Crystal	Symmetry	Method	L* value	Colour parameter a*	CIELAB b* (+ yellow, − blue)	CIELAB chroma C*
Ir2CaGeSi	#107	r²SCAN	72	-4	8	9
Sr2YScSe4	P2/m	r²SCAN+rVV10	34	22	-7	23
Sr2PdPt3Ge4	P-4m2	r²SCAN	83	0.00	16	16
SnSc3Ag3Se8	#166	r²SCAN	64	-1	-1	2